Computed values

Crystal; Space group; System; Theory; Remark; Formation energy per atom [eV atom⁻¹]
Sn2Ge3Si7; Cm; -; DFT (r2SCAN); doubtful: it includes the strain energy of another functional's geometry; 0.10
WMoSe₄; C2/m; free-standing 2D crystal, 1-layer slab; DFT (LDA); -; -0.55
Tl6NbAsSe8; P-43m; -; DFT (PBE); -; -0.41
SnSi5C6; P3m1; -; DFT (LDA); doubtful: it includes the strain energy of another functional's geometry; 0.00